First-principles data

Formula; Space group; Functional; Mean Bader atomic volume of rubidium [Å³]; Mean Bader atomic volume of hydrogen [Å³]; Mean Bader atomic volume of phosphorus [Å³]; Mean Bader atomic volume of oxygen [Å³]
HO4PRb2; No. 4; r2SCAN; 26.8; 1.4; 3.0; 18.5